DFT results

Task: estimate the RPBE ΔSCF on r2SCAN+rVV10 geometries result for a surface Ti atom (bonded to 5 N, and to F of the adsorbate; 0.2 Å above the adsorbate-free surface's top heavy atom) beside the adsorbed product of the step MoF6 → MoF5* + F* on clean TiN(100) surface (coverage = 0.86/nm2) (remark: its lab check passed, but had no case like this; the program warned about the relaxation's electronic state; may be in another magnetic state; the product may have lower forms; may include a change of magnetic state).
Answer: core-level Ti 2p3/2 binding-energy shift (relative to the substrate's own line) 0.28 eV

Q: What does r2SCAN+rVV10 give for polar orthorhombic (Pca21) Hf0.5Zr0.5O2 with Ga on 12.5% of the cation sites and Ta on 12.5% of the cation sites (fully relaxed, single Hf12Zr12Ga4Ta4O64 SQS) (remark: not checked against measurements)?
A: The lattice constant a is 5.268 Å, the lattice constant b is 4.978 Å and the lattice constant c is 5.025 Å.

Q: What does r²SCAN give for boron trapped by the aluminum vacancy in TiAl3 (space group I4/mmm, tetragonal) (the lowest of the inequivalent Al sites, B next to 4 Ti and 8 Al, including the vacancy's formation, B taken from α-rhombohedral B, removed Al referred to the pure element) (remark: not checked against measurements)?
A: The solution energy (without zero-point energy) is 1.73 eV.

Q: What does B2GP-PLYP-D3(BJ)//ωB97X-D3(BJ) give for the gas-phase DEA reaction WF5(OH) + e⁻ → WF4(OH)⁻ + F (remark: not checked against measurements; a ground state's spin is unsure)?
A: The thermochemical threshold energy at 0 K is 3.00 eV.